* MgTaN2 (I41/amd), (101) surface, 7.7 Å film: r2SCAN+SOC electronic DOS in a window of about ±0.2 eV centered on the Fermi energy 0.165 states/eV per atom
* orthorhombic BiGaO3 (Pmc21, No. 26), Ge_Bi center, site fraction 1/6: DFT (PBEsol) cell spin magnetic moment 1 μB, maximum atom-resolved spin moment 0.170 μB
* In2Pt, (101)-oriented film, roughly 11 Å in thickness, outermost In sites occupied by Ga: DFT (PBEsol) mean nearest-neighbour distance 2.669 Å, thickness t measured between outermost atomic centres 8.614 Å, first-neighbor distance from a substitutional site to the film's host atoms 2.524 Å
* Be2Ru (P63/mmc), (10-10) surface, 7.5 Å film: DFT (PBEsol) specific surface energy 3.21 J m-2
* trigonal Sc6SiSn2 (P31m, No. 157), Ti_Sc center (12-fold site), site fraction 1/18: HSE06 hybrid DFT (remark: doubtful) substitutional energy 0.02 eV
* α-O5V2 (Pmmn, No. 59), Ru_V center, site fraction 1/8: r2SCAN meta-GGA cell spin magnetic moment 1 μB, maximum atom-resolved spin moment 0.409 μB
* monoclinic Pb5STe4 (100) surface (C2/m, No. 12), slab thickness = 12.9 Å: DFT-LDA VBM depth below vacuum 5.17 eV
* ZrTiCoNiGe2 (Pm): HSE06 hybrid DFT atomic volume 14.5 Å³ per atom